Calculated properties

r2SCAN+rVV10 predicts that the etch step (*N)2SiF2 + HF(g) + H2O(g) → (*N)SiF3 + *NH + H2O(g) (HF breaking the Si-N back bond, with H2O as the proton's relay; once the site has reacted with 1 HF) on amorphous Si3N4 with 4.3 NH2 and 4.3 NH per nm² (at the Si that starts bonded to F at 1.59, F at 1.61, N at 1.73 and N at 1.75 Å, whose 1.73 Å bond breaks, 1.16 nm² cell) (remark: not checked against measurements; a better way to the gas may need less; its edge-sharing tetrahedra may be unusually reactive; one patch of a glass that a learned potential made; one site of one small amorphous model; the surface is metastable, as it has a lower form) has a desorption energy of the gas-phase product of 0.57 eV. r2SCAN+rVV10 predicts that HfO<sub>2</sub> in the antipolar Pbca structure with a cation-site Ce doping level of 18.8% (unstressed, disorder represented by a single Hf<sub>26</sub>Ce<sub>6</sub>O<sub>64</sub> quasirandom cell) has a pseudocubic lattice parameter, shortest axis of 5.091 Å, a pseudocubic lattice parameter b<sub>pc</sub>, with a<sub>pc</sub> ≤ b<sub>pc</sub> ≤ c<sub>pc</sub> of 5.130 Å and a largest pseudocubic lattice parameter of 5.276 Å. transition-state theory with Eckart tunneling on ωB97M-V//ωB97X-D3(BJ) predicts that the gas-phase ligand exchange TiCpCl3 + Si2H6 → TiHCpCl2 + SiH3SiH2Cl (remark: not checked against measurements) has a log₁₀[k<sub>∞</sub>(100 °C)/(cm³ molec⁻¹ s⁻¹)] of -31.1, a log₁₀[k<sub>∞</sub>(200 °C)/(cm³ molec⁻¹ s⁻¹)] of -27.8, a log₁₀[k<sub>∞</sub>(300 °C)/(cm³ molec⁻¹ s⁻¹)] of -25.7 and a log₁₀[k<sub>∞</sub>(400 °C)/(cm³ molec⁻¹ s⁻¹)] of -24.2. PBE0-D3(BJ) on r2SCAN+rVV10 geometries gives the reaction Si-O + HF → Si-F + H-O of one molecule with one Si-O bond in standard-density a-SiO<sub>2</sub> network prepared by the bond-switch technique (single typical site: bond length 1.61 Å, Si under attack with 4 O neighbors, departing O with 2 Si neighbors and a bond angle of 141°) (remark: barely checked against measurements; the glass is a bond-switching model; probably about 0.2 eV too low, to judge by coupled cluster on molecules; the highest of 2 saddles) a transition-state energy relative to the gas-phase molecule and pristine glass of 1.31 eV and an activation energy relative to the molecule's lowest-energy state next to the bond of 1.53 eV. ωB97M-V//PBE0-D3(BJ) gives the gas-phase reaction BCl2(NEtMe) → BCl(NEtMe) + Cl (remark: not checked against measurements) a bond dissociation enthalpy (BDE) at 298 K of 511.8 kJ mol⁻¹, a free energy change ΔG for the reaction at 298 K, 1 bar of 469 kJ mol⁻¹, a free energy change ΔG for the reaction at 500 K, 1 bar of 439 kJ mol⁻¹ and a free energy change ΔG for the reaction at 700 K, 1 bar of 410 kJ mol⁻¹. r2SCAN+rVV10//rev-vdW-DF2 gives the reaction CH2CC* → CHCC* + H* on Co/Si-terminated CoSi(100) (remark: the same calculation in rev-vdW-DF2 missed its lab check; the slab's lower magnetic state isn't used) a forward activation barrier from the adsorbed reactant of 0.87 eV. HSE06-D3//r2SCAN+rVV10 gives ZnEt2 adsorbed on diamond(100)-(2×1), with one H on each dimer atom (molecular adsorbate, areal density 0.99 nm⁻²) (remark: not checked against measurements) an E<sub>ads</sub> (negative for stable adsorption) of -0.55 eV. CCSD(T)//PBE0-D3(BJ) gives the gas-phase reaction Ag(OMe) → AgH + HCHO (remark: not checked against measurements) an enthalpy of activation at 298 K (one step) of 114.9 kJ mol⁻¹. ωB97M-V//ωB97X-D3(BJ) predicts that the gas-phase dissociation AlMe(NEt2)⁻ → AlMe + NEt2⁻ (remark: not checked against measurements) has a dissociation energy at 0 K of 2.61 eV. r2SCAN-D4//ωB97X-D3(BJ) gives the gas-phase dissociative ionization e⁻ + ZrCl2(NEtMe) → ZrCl2⁺ + NEtMe + 2 e⁻ (remark: not checked against measurements) a thermodynamic threshold (T = 0 K) of 11.15 eV. binary-encounter-Bethe (BEB) theory on Hartree-Fock orbitals with an ωB97M-V threshold gives gaseous CH2OH (name: hydroxymethyl radical) (remark: not checked against measurements) an electron ionization (EI) cross-section peak energy of 85 eV. rev-vdW-DF2 with HSE06 band edges gives O on As's site in zinc-blende GaAs (F-43m) (with the pure elements as reservoirs) (remark: not checked against measurements) a formation energy with the Fermi level at midgap of -0.68 eV and a thermodynamically stable charge state at E<sub>F</sub> = E<sub>VBM</sub> + E<sub>g</sub>/2 of 0.00 e. r2SCAN+rVV10 gives the reaction C11H19O2* + H* → Hthd at a full inhibitor layer of 2,2,6,6-tetramethyl-3,5-heptanedione (enol) (bound by Hthd + OH* → C11H19O2* + H2O; 1.8 per nm²) on a-Al<sub>2</sub>O<sub>3</sub> slab with 7.2 surface OH per nm² (surface cell area 1.11 nm²) (remark: this method missed its lab check on layers' densities and losses; crowded by its periodic images; one patch of a glass that a learned potential made; the slab has a lower form) a kinetic barrier of 1.41 eV. transition-state theory on PBE0-D3(BJ) gives the gas-phase reaction InMe2(OiPr) → InHMe2 + Me2CO (remark: not checked against measurements) a decadic logarithm of k∞ in s⁻¹ at a temperature of 200 °C of 2.1, a decadic logarithm of k∞ in s⁻¹ at a temperature of 300 °C of 4.0 and a decadic logarithm of k∞ in s⁻¹ at a temperature of 400 °C of 5.4. HSE06 predicts that tin-site magnesium in cassiterite (SnO<sub>2</sub>) (charge -1, spin 1/2, about Cs symmetry, nucleus: Sn with 6 O at 2.01 to 2.14 Å, 2.14 Å from the atom with the most spin) has a net unpaired spin inside the atomic Voronoi polyhedron of -0.006 electrons, an integrated s spin density inside the atomic PAW sphere of -0.003 electrons, a p-orbital spin population in the atom's PAW sphere of -0.007 electrons, a d-projected spin magnetization within the atom's PAW sphere of -0.002 electrons and a N<sub>f</sub>↑ − N<sub>f</sub>↓ in the atom's PAW sphere of 0.001 electrons. transition-state theory on rev-vdW-DF2//r2SCAN+rVV10 gives the reaction RuO4 → RuO3* + O* at a full inhibitor layer of ethanol (bound by EtOH → C2H5O* + ½ H2; 4.7 per nm²), less one molecule per cell, on pristine Cu(111) (1.48 nm² surface unit cell, gas-phase pressure of 10 Pa) (remark: not checked against measurements; an unconfirmed saddle; its electronic state is in doubt; the inhibitors move aside, over an unknown barrier; with estimated vibrations) an E<sub>a</sub>(from adsorbed state, 250 °C) in the Arrhenius rate law of 0.57 eV, a log10 of the surface reaction rate constant relative to the adsorbed state, k in s⁻¹, T = 250 °C of 7.7, a log10 of the reverse rate constant in s⁻¹ at 250 °C of 9.7 and a lg(r<sub>f</sub> / s⁻¹) per site, reverse reaction excluded, T = 250 °C of 4.3.